Ga-doped wurtzite AlN with Ga on 66.7% of cation sites, cell and ions relaxed to zero stress, single Ga32Al16N48 SQS cell
functional: HSE06
remark: not checked against measurements
lattice constant a: 3.156 Å
lattice constant c: 5.115 Å

hydroxylated m-HfO2(-111), OH_t = 2.3 nm⁻² and OH_br = 2.3 nm⁻² (t = terminal, br = bridging), reaction O-H* + Si(OEt)4 → O-Si(OEt)3* + EtOH (first ligand exchange), slab model with a 1.31 nm² lateral cell
functional: HSE06-D3(BJ)//r2SCAN+rVV10
remark: r2SCAN+rVV10 missed its lab check on barriers
activation barrier (from the adsorbed state): 0.67 eV
transition-state energy (relative to the separated reactants): -2.00 eV
reverse barrier (from the adsorbed products): 0.69 eV
overall barrier (largest rise from any state to a later one, desorption included): 0.90 eV